First-principles data

compound & space group & method & remark & result \\
\hline
RbO3Cl & R3m & DFT (LDA) & - & calculated band-gap energy 5.25 eV \\
Ag2BC2 & I4/mmm & MACE-MPA-0 (machine-learned potential) & doubtful: it relaxed to a cell whose proportions differ from the given one's by over 8%; without LO-TO splitting & ω_max(Γ) 1275 cm-1 \\